Computed values

When a V(In)^{0} center (site 3 of 3) in In5 Sn3 [P4/mmm] (32-atom cell, Sn-rich) is calculated with r²SCAN+D3(BJ) (remark: doubtful: it includes the strain energy of another functional's geometry), the formation energy E_f is 0.50 eV.
We ran r²SCAN+SOC on the (100) surface of PdAuSn6Sb2 [C2] (11.6 Å film) (remark: doubtful: it includes the strain energy of another functional's geometry) and found that its E_surf is 0.33 J/m².
We ran SCAN+rVV10 on a (100) slab of Ge1 Pt8 [I4/mmm] (16.5 Å film) (remark: doubtful: it includes the strain energy of another functional's geometry) and found that its E_surf is 1.79 J/m².
We ran DFT-PBEsol on As4 Cd1 Pb2 Zn1 [I-4] and found that its V/N is 27.9 Å³ per atom.
We ran r²SCAN+rVV10 on a Ni(Co) center in Co1 Sb1 Th1 [F-43m] (1 in 8) and found that its calculated maximum gap around the Fermi energy is 0.671 eV and its calculated gap between the highest occupied and lowest unoccupied levels is 0.000 eV.
We ran r²SCAN+rVV10 on a Vac(Ga)^{0} center in Ga1 Ni1 V1 [P63/mmc] (36-atom cell, from the pure elements) and found that its formation energy E_f is 1.36 eV.
When Al1 Ga1 Se1 Te3 Zn1 [P1] is calculated with DFT-PBEsol, the enthalpy of formation is -0.44 eV/atom.
When a Sn(Fe) center in Ba2 Fe1 O6 Ta1 [Fm-3m] (1 in 4) is calculated with r²SCAN+rVV10 (remark: not the ground state), the net spin magnetic moment per cell is 14 μB and the highest spin magnetic moment among all atomic sites is 3.957 μB.
When a N(B) center in AlB2-type VB2 (1 in 16) is calculated with r²SCAN+SOC, the DOS within ~0.4 eV of EF is 0.487 states/eV per atom.
When Bi4 Li4 S1 Se3 [Cm] is calculated with LAK (remark: doubtful: it includes the strain energy of another functional's geometry), the ΔH_mix relative to LiBiS (P21/m) and LiBiSe (P21/m) is 0.731 meV/atom.
When a (110) slab of Cr4 Ni5 Rh4 [I4/m] (6.5 Å film) is calculated with r²SCAN+rVV10, the DOS within ~0.2 eV of EF is 0.990 states/eV per atom, the spin polarisation of the electronic states near the Fermi level is 58.88 % and the highest spin magnetic moment among all atomic sites is 3.168 μB.
When a Sn(Si) center in ε-FeSi-type NiSi (25% Sn) is calculated with DFT (LDA), the DOS within ~0.4 eV of EF is 0.409 states/eV per atom.